With HSE06, we obtain for C10H26Cl2MgN6O8 in P-1 a theoretical bandgap of 4.51 eV.